Simulation summary

| Crystal | Case | Method | Remark | Lower bound on log10 of the TiN(100):Si3N4 uptake-rate ratio at 350 °C | Upper limit of lg(R_TiN(100)/R_Si3N4) at T = 350 °C |
|---|---|---|---|---|---|
| clean TiN(100) slab versus an a-Si3N4 slab with mixed termination (4.3 NH2 + 4.3 NH per nm²) | initial uptake of RuO4 after the inhibitor trimethoxy(propyl)silane (100 Pa; a layer with a one-molecule gap in each cell wherever it stays), precursor at 10 Pa | transition-state theory on optB88-vdW//r2SCAN+rVV10 (no better than guessing on published processes) | r2SCAN+rVV10 missed its lab check on sticking probabilities; first steps on ideal surfaces, not a film's selectivity; one patch of a glass that a learned potential made; the limits are for a further step that takes 1 s or no time; the slab has a lower form; this approach missed its lab check on selectivity | 6.7 | 8.4 |